RPBE//rev-vdW-DF2 run on CNH2* → NH2* + C* on Si-terminated Mo5Si3(110) (remark: not checked against measurements) finished: ΔrE for separately adsorbed species = 0.21 eV
PBE0-D3(BJ)//ωB97X-D3(BJ) run on gas-phase dissociative ionization e⁻ + Zr(NHMe)(NMe2)3 → Zr(NHMe)(NMe2)2 + NMe2⁺ (rearranged) + 2 e⁻ (remark: not checked against measurements) finished: thermodynamic threshold energy at 0 K = 9.48 eV
rev-vdW-DF2 run on MoS2 in P63/mmc, 2H polytype, in shear on (0001) along [2-1-10], other stresses relaxed (remark: the same calculation in r2SCAN+rVV10 missed its lab check) finished: theoretical strength in shear τth (first local maximum of the Cauchy stress) = 0.67 GPa
HSE06 run on wurtzite ZnO, silver–hydrogen defect pair (Ag_Zn–H_i), most stable geometry for each charge state (remark: not checked against measurements) finished: ε(+1/0) − Ev = 0.59 eV, rate of change with pressure of ET − EV for the (+1/0) level = -2 meV/GPa, pressure dependence of the (+1/0) level depth below EC, d(EC − ET)/dP = 19 meV/GPa
transition-state theory on rev-vdW-DF2 with r²SCAN+rVV10's prefactor run on single Pt atom adsorbed on 4H-SiC(0001) whose top-layer Si atoms each carry one H (remark: the same calculation in r2SCAN+rVV10 missed its lab check on barriers; it has partly or wholly broken a bond of the surface) finished: adatom hop rate per path along the easy diffusion direction at 25 °C = 1e+08 s⁻¹, adatom hop rate per path along the easy diffusion direction at 100 °C = 7.6e+08 s⁻¹, adatom hop rate per path along the easy diffusion direction at 250 °C = 7.3e+09 s⁻¹, adatom hop rate per path along the easy diffusion direction at 400 °C = 2.6e+10 s⁻¹
ωB97M-V//ωB97X-D3(BJ) run on the gas-phase dissociative ionization e⁻ + TiCl3(Me-amd) → TiCl2(Me-amd)⁺ + Cl + 2 e⁻, Me-amd: N,N'-dimethylacetamidinato (remark: not checked against measurements) finished: thermodynamic threshold energy at 0 K = 10.18 eV
ωB97X-D3(BJ) run on vapor-phase ligand metathesis of TaI5 with TiCl4 giving TaClI4 and TiCl3I finished: molar entropy of the transition structure for elementary step 2 of 2 on the singlet PES relative to the separated reactants (298 K, 1 bar) = -184.5 J/(mol K), ZPE contribution to ΔH‡ referenced to infinitely separated reactants (singlet channel, step 2 of 2) = 2.2 kJ/mol
r²SCAN ΔSCF on r²SCAN+rVV10 geometries run on bare alpha-Al2O3 (1-102), C atom (bonded to H and 2 C; one of 3 alike) of intact adsorbed pyridine, adsorbed at a surface density of 0.82 × 10¹⁴ per cm² (remark: not checked against measurements) finished: ΔEB(C 1s) vs. C bonded to H and 2 C in pyridine gas, averaged over 3 such atoms = 0.35 eV, initial-state part of the C 1s shift (relative to C bonded to H and 2 C in gaseous pyridine, a mean over 3 such atoms) = 1.29 eV, final-state (screening) part of the C 1s shift (relative to C bonded to H and 2 C in gaseous pyridine, a mean over 3 such atoms) = -0.94 eV
r²SCAN with semicore states run on a-InZnO (In:Zn = 1:2), O atom (bonded to 1 In and 3 Zn at 1.90 to 2.22 Å), quenched, defect-free, sample ID 5 (remark: such values missed their lab check; a learned potential made the glass) finished: NQCC C_Q for ¹⁷O = 1.68 MHz
r²SCAN+rVV10 run on bare Mo(110), surface Mo atom (bonded to 10 Mo, and to O of the adsorbate; 0.1 Å above the adsorbate-free surface's top heavy atom; one of 2 alike) beside intact adsorbed Cr(CO)6, coverage 0.89 per nm² finished: minimum Mo–Mo bond length = 2.65 angstrom, maximum Mo–Mo bond length = 3.25 angstrom, length of the Mo-O bond to the adsorbed species = 2.27 angstrom
r2SCAN run on H-decorated V_Si near the Si3N4/Si(001) interface, depth in Si = 3.8 Å, relative to interface 1 (remark: one site in one model; the passivant doesn't stay bonded at the defect; includes a wider rearrangement of the stack; not checked against measurements) finished: hydrogen binding energy (positive when bound, relative to the free atom) for a charge-conserving reaction at q = +1 = 3.06 eV
B3LYP-D4/C-PCM run on third transition state in the aqueous cleavage of the Ge-O bond of Ge(OH)F2-OSiH3 (a cluster model of SiGe's oxide) by water, 3 further explicit waters, in pure water, associative path; at this point: 2 H transfers finished: Ge–O distance to the leaving group = 1.868 angstrom, absolute value of the imaginary frequency = 421 cm⁻¹
PBEsol ΔSCF on r²SCAN+rVV10 geometries run on pristine Cu(111), In atom (bonded to 3 C, and to 3 Cu of the surface) of intact adsorbed (3-dimethylaminopropyl)dimethylindium, adsorbed at a surface density of 1.14 × 10¹⁴ per cm² (remark: its lab check passed, but had no case like this; partly dissociated, with a bond stretched by over 18%; its calibration, in a metal, may not carry over; at best metastable, as a reacted form is lower) finished: In 3d5/2 core-level binding energy relative to EF (calibrated against one experimental peak) = 443.10 eV
HSE06 run on wurtzite GaN, iron–germanium defect pair (Fe_Ga–Ge_Ga), charge 0, spin 2, about C1 symmetry, nucleus: Ga with 4 N at 1.92 to 1.96 Å, 3.15 Å from the atom with the most spin, the lower in isotropic coupling's size of 2 such (remark: the isotropic part lacks core polarization) finished: ⁶⁹Ga principal hyperfine coupling constant (smallest in magnitude) = 8.49 MHz, middle principal value of A(⁶⁹Ga) by magnitude = 9.46 MHz, largest-magnitude principal value of the ⁶⁹Ga hyperfine tensor = 11.1 MHz
r²SCAN with HSE06 band edges run on ordered In0.5Al0.5P in P-4m2, #115, tantalum atom occupying an aluminum lattice site (remark: such peaks were too low in GaN) finished: PL peak position for radiative hole capture by the 0 charge state = 1.00 eV
LAK ΔSCF on r²SCAN geometries run on a-InGaO (In:Ga = 1:1), O atom (neighbours In at 2.04 Å (which has 6 O), In at 2.08 Å (7 O), In at 2.10 Å (3 O); 2.97 Å from the defect) at an O vacancy with one H 2.5 Å away (charge -1; as H on metal; the missing O was bonded to 3 In; the metals nearest to the vacant site are In at 1.6 Å, In at 1.9 Å, In at 2.2 Å, Ga at 3.2 Å and In at 3.5 Å) (remark: not checked against measurements; a learned potential made the glass; metals trap two of the electrons, and in HSE06 such forms are almost never as stable as charge +1; without the cell's charged background, about 0.2 eV higher per unit of positive charge) finished: ΔEB(O 1s) with respect to the pristine-film O average = -0.73 eV